At the DFT (r2SCAN) level, Ba2(OH)2BrCl [P3m1] shows a ratio of bulk to shear moduli (K/G) of 2.89, a compressional wave velocity of 3.46 km s⁻¹, a shear wave velocity of 1.68 km s⁻¹, an average elastic wave velocity v_m of 1.89 km s⁻¹, a Debye characteristic temperature of 198 K and a minimum lattice contribution to the thermal conductivity of 0.47 W/m·K.
According to r2SCAN+rVV10, Ba2PdZn [R3m, rhombohedral] (remark: metallic, and in good metals electrons carry most of the heat) has a ratio of bulk to shear moduli (K/G) of 2.81, a compressional wave velocity of 2.40 km s⁻¹, a shear wave velocity of 1.18 km s⁻¹, an average elastic wave velocity v_m of 1.33 km s⁻¹, a Debye characteristic temperature of 118 K and a minimum lattice contribution to the thermal conductivity of 0.24 W/m·K.
According to DFT (r2SCAN), Sc6Sb5Se [C2/m, monoclinic] (remark: metallic, and in good metals electrons carry most of the heat) has a ratio of bulk to shear moduli (K/G) of 1.63, a compressional wave velocity of 4.94 km s⁻¹, a shear wave velocity of 2.87 km s⁻¹, an average elastic wave velocity v_m of 3.19 km s⁻¹, a Debye characteristic temperature of 326 K and a minimum lattice contribution to the thermal conductivity of 0.70 W/m·K.
At the DFT (r2SCAN) level, LaNiIrSnP [P4/nmm] (remark: metallic, and in good metals electrons carry most of the heat) shows a ratio of bulk to shear moduli (K/G) of 1.69, a compressional wave velocity of 5.09 km s⁻¹, a shear wave velocity of 2.93 km s⁻¹, an average elastic wave velocity v_m of 3.25 km s⁻¹, a Debye characteristic temperature of 370 K and a minimum lattice contribution to the thermal conductivity of 0.89 W/m·K.
According to DFT (r2SCAN), V3NiAl2C [Fd-3m, cubic] (remark: metallic, and in good metals electrons carry most of the heat) has a ratio of bulk to shear moduli (K/G) of 1.37, a compressional wave velocity of 8.44 km s⁻¹, a shear wave velocity of 5.13 km s⁻¹, an average elastic wave velocity v_m of 5.67 km s⁻¹, a Debye characteristic temperature of 740 K and a minimum lattice contribution to the thermal conductivity of 2.0 W/m·K.
According to DFT (r2SCAN), HfCu2Zn [P6_3/mmc, hexagonal] (remark: metallic, and in good metals electrons carry most of the heat) has a ratio of bulk to shear moduli (K/G) of 2.30, a compressional wave velocity of 4.65 km s⁻¹, a shear wave velocity of 2.44 km s⁻¹, an average elastic wave velocity v_m of 2.73 km s⁻¹, a Debye characteristic temperature of 331 K and a minimum lattice contribution to the thermal conductivity of 0.88 W/m·K.
According to DFT (r2SCAN), La2CoC4 [Ibam] (remark: metallic, and in good metals electrons carry most of the heat) has a ratio of bulk to shear moduli (K/G) of 2.57, a compressional wave velocity of 5.36 km s⁻¹, a shear wave velocity of 2.72 km s⁻¹, an average elastic wave velocity v_m of 3.04 km s⁻¹, a Debye characteristic temperature of 366 K and a minimum lattice contribution to the thermal conductivity of 0.98 W/m·K.
According to DFT (r2SCAN), Pr2Mn3Cu9As7 [P-6] (remark: metallic, and in good metals electrons carry most of the heat) has a ratio of bulk to shear moduli (K/G) of 2.28, a compressional wave velocity of 4.64 km s⁻¹, a shear wave velocity of 2.44 km s⁻¹, an average elastic wave velocity v_m of 2.73 km s⁻¹, a Debye characteristic temperature of 321 K and a minimum lattice contribution to the thermal conductivity of 0.83 W/m·K.
At the r2SCAN+rVV10 level, Ba2Zn2Bi2O [P63/mmc] shows a ratio of bulk to shear moduli (K/G) of 1.56, a compressional wave velocity of 3.47 km s⁻¹, a shear wave velocity of 2.04 km s⁻¹, an average elastic wave velocity v_m of 2.26 km s⁻¹, a Debye characteristic temperature of 223 K and a minimum lattice contribution to the thermal conductivity of 0.46 W/m·K.
According to DFT (r2SCAN), VZn15 [P-6m2, hexagonal] (remark: metallic, and in good metals electrons carry most of the heat) has a ratio of bulk to shear moduli (K/G) of 2.72, a compressional wave velocity of 4.34 km s⁻¹, a shear wave velocity of 2.16 km s⁻¹, an average elastic wave velocity v_m of 2.42 km s⁻¹, a Debye characteristic temperature of 297 K and a minimum lattice contribution to the thermal conductivity of 0.82 W/m·K.
According to DFT (r2SCAN), Mg2Pd3Ag3 [Pmmm, orthorhombic] (remark: metallic, and in good metals electrons carry most of the heat) has a ratio of bulk to shear moduli (K/G) of 2.39, a compressional wave velocity of 4.50 km s⁻¹, a shear wave velocity of 2.33 km s⁻¹, an average elastic wave velocity v_m of 2.61 km s⁻¹, a Debye characteristic temperature of 308 K and a minimum lattice contribution to the thermal conductivity of 0.80 W/m·K.
According to DFT (r2SCAN), HfIr4Zn2Ga [P4/mmm, tetragonal] (remark: metallic, and in good metals electrons carry most of the heat) has a ratio of bulk to shear moduli (K/G) of 2.30, a compressional wave velocity of 4.77 km s⁻¹, a shear wave velocity of 2.50 km s⁻¹, an average elastic wave velocity v_m of 2.80 km s⁻¹, a Debye characteristic temperature of 342 K and a minimum lattice contribution to the thermal conductivity of 0.91 W/m·K.
According to DFT (r2SCAN), Ti2AgAu [P4mm, tetragonal] (remark: metallic, and in good metals electrons carry most of the heat) has a ratio of bulk to shear moduli (K/G) of 2.28, a compressional wave velocity of 4.77 km s⁻¹, a shear wave velocity of 2.51 km s⁻¹, an average elastic wave velocity v_m of 2.80 km s⁻¹, a Debye characteristic temperature of 326 K and a minimum lattice contribution to the thermal conductivity of 0.83 W/m·K.
According to DFT (r2SCAN), MnRuRh6 [P4/mmm, tetragonal] (remark: metallic, and in good metals electrons carry most of the heat) has a ratio of bulk to shear moduli (K/G) of 1.68, a compressional wave velocity of 6.25 km s⁻¹, a shear wave velocity of 3.60 km s⁻¹, an average elastic wave velocity v_m of 3.99 km s⁻¹, a Debye characteristic temperature of 497 K and a minimum lattice contribution to the thermal conductivity of 1.3 W/m·K.
According to DFT (r2SCAN), Sc3Cu2Zn7 [R-3m] (remark: metallic, and in good metals electrons carry most of the heat) has a ratio of bulk to shear moduli (K/G) of 1.89, a compressional wave velocity of 5.19 km s⁻¹, a shear wave velocity of 2.89 km s⁻¹, an average elastic wave velocity v_m of 3.22 km s⁻¹, a Debye characteristic temperature of 383 K and a minimum lattice contribution to the thermal conductivity of 0.98 W/m·K.
According to DFT (r2SCAN), Nd3NiGaSe7 [P6_3, hexagonal] has a ratio of bulk to shear moduli (K/G) of 2.01, a compressional wave velocity of 3.75 km s⁻¹, a shear wave velocity of 2.05 km s⁻¹, an average elastic wave velocity v_m of 2.29 km s⁻¹, a Debye characteristic temperature of 234 K and a minimum lattice contribution to the thermal conductivity of 0.51 W/m·K.
According to DFT (r2SCAN), Sc4PtAu2Zn [R-3m, rhombohedral] (remark: metallic, and in good metals electrons carry most of the heat) has a ratio of bulk to shear moduli (K/G) of 2.68, a compressional wave velocity of 4.26 km s⁻¹, a shear wave velocity of 2.13 km s⁻¹, an average elastic wave velocity v_m of 2.39 km s⁻¹, a Debye characteristic temperature of 267 K and a minimum lattice contribution to the thermal conductivity of 0.67 W/m·K.
At the DFT (r2SCAN) level, Mn2CoAl2B2 [Cmmm, orthorhombic] (remark: metallic, and in good metals electrons carry most of the heat) shows a ratio of bulk to shear moduli (K/G) of 1.07, a compressional wave velocity of 7.58 km s⁻¹, a shear wave velocity of 4.88 km s⁻¹, an average elastic wave velocity v_m of 5.36 km s⁻¹, a Debye characteristic temperature of 738 K and a minimum lattice contribution to the thermal conductivity of 2.1 W/m·K.
According to DFT (r2SCAN), VRhPt [Cmcm] (remark: metallic, and in good metals electrons carry most of the heat) has a ratio of bulk to shear moduli (K/G) of 2.38, a compressional wave velocity of 5.48 km s⁻¹, a shear wave velocity of 2.84 km s⁻¹, an average elastic wave velocity v_m of 3.18 km s⁻¹, a Debye characteristic temperature of 394 K and a minimum lattice contribution to the thermal conductivity of 1.1 W/m·K.
At the DFT (r2SCAN) level, Zr2TiIr9 [P4/mmm, tetragonal] (remark: metallic, and in good metals electrons carry most of the heat) shows a ratio of bulk to shear moduli (K/G) of 1.77, a compressional wave velocity of 5.39 km s⁻¹, a shear wave velocity of 3.06 km s⁻¹, an average elastic wave velocity v_m of 3.40 km s⁻¹, a Debye characteristic temperature of 410 K and a minimum lattice contribution to the thermal conductivity of 1.0 W/m·K.
At the DFT (r2SCAN) level, ScNbNi6 [Pmm2, orthorhombic] (remark: metallic, and in good metals electrons carry most of the heat) shows a ratio of bulk to shear moduli (K/G) of 2.52, a compressional wave velocity of 5.92 km s⁻¹, a shear wave velocity of 3.02 km s⁻¹, an average elastic wave velocity v_m of 3.38 km s⁻¹, a Debye characteristic temperature of 436 K and a minimum lattice contribution to the thermal conductivity of 1.3 W/m·K.
According to DFT (r2SCAN), ZrPd6Si4 [P-6m2, hexagonal] (remark: metallic, and in good metals electrons carry most of the heat) has a ratio of bulk to shear moduli (K/G) of 2.98, a compressional wave velocity of 5.61 km s⁻¹, a shear wave velocity of 2.70 km s⁻¹, an average elastic wave velocity v_m of 3.03 km s⁻¹, a Debye characteristic temperature of 367 K and a minimum lattice contribution to the thermal conductivity of 1.0 W/m·K.
According to DFT (r2SCAN), calcium copper titanate (CaCu3Ti4O12) [Im-3, cubic] has a ratio of bulk to shear moduli (K/G) of 1.86, a compressional wave velocity of 8.80 km s⁻¹, a shear wave velocity of 4.92 km s⁻¹, an average elastic wave velocity v_m of 5.48 km s⁻¹, a Debye characteristic temperature of 755 K and a minimum lattice contribution to the thermal conductivity of 2.2 W/m·K.
According to DFT (r2SCAN), ZrRhPdGa [I-4m2, tetragonal] (remark: metallic, and in good metals electrons carry most of the heat) has a ratio of bulk to shear moduli (K/G) of 3.67, a compressional wave velocity of 5.02 km s⁻¹, a shear wave velocity of 2.25 km s⁻¹, an average elastic wave velocity v_m of 2.53 km s⁻¹, a Debye characteristic temperature of 300 K and a minimum lattice contribution to the thermal conductivity of 0.84 W/m·K.
At the DFT (r2SCAN) level, Ni6SnSb [P4/mmm] (remark: metallic, and in good metals electrons carry most of the heat) shows a ratio of bulk to shear moduli (K/G) of 2.22, a compressional wave velocity of 5.54 km s⁻¹, a shear wave velocity of 2.94 km s⁻¹, an average elastic wave velocity v_m of 3.29 km s⁻¹, a Debye characteristic temperature of 421 K and a minimum lattice contribution to the thermal conductivity of 1.2 W/m·K.
According to r2SCAN+rVV10, CdSbI [P21/m] has a ratio of bulk to shear moduli (K/G) of 1.48, a compressional wave velocity of 2.22 km s⁻¹, a shear wave velocity of 1.33 km s⁻¹, an average elastic wave velocity v_m of 1.47 km s⁻¹, a Debye characteristic temperature of 130 K and a minimum lattice contribution to the thermal conductivity of 0.24 W/m·K.
At the DFT (r2SCAN) level, PrCuSn [P6_3/mmc, hexagonal] (remark: metallic, and in good metals electrons carry most of the heat) shows a ratio of bulk to shear moduli (K/G) of 1.60, a compressional wave velocity of 4.29 km s⁻¹, a shear wave velocity of 2.50 km s⁻¹, an average elastic wave velocity v_m of 2.78 km s⁻¹, a Debye characteristic temperature of 286 K and a minimum lattice contribution to the thermal conductivity of 0.62 W/m·K.
According to r2SCAN+rVV10, La4GeSbTe2 [P2/m, monoclinic] (remark: metallic, and in good metals electrons carry most of the heat) has a ratio of bulk to shear moduli (K/G) of 1.76, a compressional wave velocity of 4.07 km s⁻¹, a shear wave velocity of 2.31 km s⁻¹, an average elastic wave velocity v_m of 2.57 km s⁻¹, a Debye characteristic temperature of 238 K and a minimum lattice contribution to the thermal conductivity of 0.47 W/m·K.
At the DFT (r2SCAN) level, 1:2 ordered perovskite barium magnesium tantalate shows a ratio of bulk to shear moduli (K/G) of 1.61, a compressional wave velocity of 5.92 km s⁻¹, a shear wave velocity of 3.45 km s⁻¹, an average elastic wave velocity v_m of 3.83 km s⁻¹, a Debye characteristic temperature of 476 K and a minimum lattice contribution to the thermal conductivity of 1.2 W/m·K.
At the r2SCAN+U level, Al4VO7 [Cmcm, orthorhombic] shows a ratio of bulk to shear moduli (K/G) of 2.26, a compressional wave velocity of 8.02 km s⁻¹, a shear wave velocity of 4.23 km s⁻¹, an average elastic wave velocity v_m of 4.73 km s⁻¹, a Debye characteristic temperature of 625 K and a minimum lattice contribution to the thermal conductivity of 1.8 W/m·K.
According to r2SCAN+U, potassium manganate (K2MnO4) [Pnma, orthorhombic] has a ratio of bulk to shear moduli (K/G) of 2.24, a compressional wave velocity of 4.16 km s⁻¹, a shear wave velocity of 2.20 km s⁻¹, an average elastic wave velocity v_m of 2.46 km s⁻¹, a Debye characteristic temperature of 289 K and a minimum lattice contribution to the thermal conductivity of 0.74 W/m·K.
At the r2SCAN+U level, Na2Mn(SO4)2·4H2O [P2_1/c, monoclinic] shows a ratio of bulk to shear moduli (K/G) of 1.82, a compressional wave velocity of 5.14 km s⁻¹, a shear wave velocity of 2.89 km s⁻¹, an average elastic wave velocity v_m of 3.22 km s⁻¹, a Debye characteristic temperature of 444 K and a minimum lattice contribution to the thermal conductivity of 1.3 W/m·K.